Crystal & Symmetry & Case & Functional & Result \\
\hline
TaVIr$_2$O$_8$ & Immm & (001) plane strained biaxially by +0.5% & r2SCAN & D(E) averaged from about 0.4 eV below to about 0.4 eV above E$_F$ 0.310 states/eV per atom; spin polarization P close to the Fermi level 27.39 %; maximum atom-resolved spin moment 1.099 Bohr magnetons; E$_{strain}$ 1.142 meV atom⁻¹; average in-plane stress (tensile positive) 3.363 GPa \\
NbVNi$_2$ & Imma & - & r2SCAN & D(E) averaged from about 0.4 eV below to about 0.4 eV above E$_F$ 0.790 states/eV per atom; largest normal-mode wavenumber at the simulation cell's Brillouin-zone center 280.2 cm^-1; ΔE$_{mix}$ vs. P4/nmm NbNi and P4/nmm VNi 38.35 meV atom⁻¹ \\